Simulation summary

W2CrMoO12 in P4, tetragonal; SevenNet-l3i5 (machine-learned potential) (remark: doubtful: the cell and its end members may not have kept one structure); excess enthalpy over a mechanical mixture of P4cc WMoO6 and P4cc WCrO6: 4.928 meV/atom